{"formula": "aqueous [Mo(H3SiO4)(H2O)5]²⁺", "case": "octahedral, quartet, ligand bound by 1 O, protonated at O ×3; ligand, in any protonation state: silicate", "xc": "B3LYP-D4/C-PCM with 12 explicit outer waters", "Mo–O(ligand) distance (mean) [angstrom]": 2.050, "mean Mo–O(H2O) bond length [angstrom]": 2.163, "number of solute–outer water hydrogen bonds with the solute as donor": 10, "number of hydrogen bonds accepted from outer-sphere water molecules": 3}